First-principles data

Pm-3m LaZn(110) on P42/mnm TaO2(110) by r2SCAN+rVV10 → work of separation per unit area 2.04 J m⁻², d_min (film–substrate) 2.40 angstrom, contact potential difference Φ(LaZn) − Φ(TaO2) -0.35 eV
P-3m1 TiTe2(0001) on F-43m ZnS(111)A by r2SCAN+rVV10 (remark: this method failed a lab check: work of separation) → work of separation per unit area 0.44 J m⁻²